| Formula | Symmetry | Theory | avg. Bader vol. (Fr) [Å3] | avg. Bader vol. (K) [Å3] | avg. Bader vol. (I) [Å3] |
|---|---|---|---|---|---|
| FrKI₂ | R3̄m, rhombohedral | r2SCAN+rVV10 | 47.0 | 23.6 | 63.5 |